Computed values

1. N3TaZn2 in Cmc2_1, No. 36, (100) surface plane, 4.9 Å film: HISS ionization potential 6.4 eV
2. CaFe4O12Sr3 in P4/mmm, No. 123: HISS highest spin magnetic moment among all atomic sites 3.729 Bohr magnetons
3. Cl8Ge3 in P2_1/c, No. 14: hybrid DFT (HSE06) (remark: doubtful: it includes the strain energy of another functional's geometry) E_form -0.7 eV/atom
4. TiV5S6 in P-31m: DFT (LDA) (remark: doubtful: it includes the strain energy of another functional's geometry) E_form -1.3 eV/atom
5. LaTiGe in P4/nmm, (100) surface, 8.2 Å film: hybrid DFT (HSE06) magnetization M 0.4 Bohr magnetons per atom
6. Mg3S4Zn in P-43m, No. 215: hybrid DFT (HSE06) theoretical widest band gap in the vicinity of the Fermi level 4.076 eV, theoretical energy of the lowest unoccupied state relative to the highest occupied state 4.076 eV
7. B6Tb in Pm-3m, No. 221: DFT (PBEsol) lattice parameter a 4.088 Å; vs observed: a = 4.102 Å (cubic, CsCl type)
8. MgPtAgGa in F-43m, In substituting for Mg, 1 in 8: TM density of electronic states g(E) within roughly 0.4 eV on either side of the Fermi level 0.324 states/eV per atom
9. Se4Sn3 in C2/m, No. 12, (001) surface plane, 12.4 Å film: TM work function 4.9 eV
10. AuFeZn in P4/nmm, No. 129, (100) surface plane, 11.8 Å film: hybrid DFT (HSE06) density of electronic states g(E) within roughly 0.2 eV on either side of the Fermi level 0.283 states/eV per atom, spin polarization around the Fermi energy -32.17 %, highest spin magnetic moment among all atomic sites 3.224 Bohr magnetons
11. BeLi2SiTe4 in I-4, No. 82, Co_Li defect (site 1 of 2), 1 in 8: DFT (r2SCAN) net spin magnetisation per cell 1.999 Bohr magnetons, highest spin magnetic moment among all atomic sites 1.918 Bohr magnetons
12. Cu4Ge2Mn3 in P-62m, No. 189: SevenNet-0 (machine-learned potential) E_form 0.1 eV/atom